Computed values

r2SCAN meta-GGA run on BaSr2Ag (space group Pnma) finished: K0 = 15 GPa
r2SCAN meta-GGA run on BaGe₆ (space group Cmcm) finished: K0 = 56 GPa
r2SCAN+rVV10 run on Aurivillius-phase Bi₂W₂O₉ (space group Pbcn) finished: K0 = 78 GPa
r2SCAN+U run on YVO3 (space group Pnma) finished: K0 = 198 GPa